Computed values

When a Zr adatom on W(100) is calculated with r²SCAN+rVV10 (remark: the slab's magnetism may be an artefact), the distance to the closest W atom at the energetically most favorable site is 2.74 Å, the height above the topmost atom of the clean surface at the most stable adsorption site is 1.62 Å, the QTAIM (Bader) charge at the minimum-energy site is 0.74 e and the Hirshfeld spin moment (absolute value) of the adsorbed atom at its global-minimum adsorption site is 0.00 Bohr magnetons.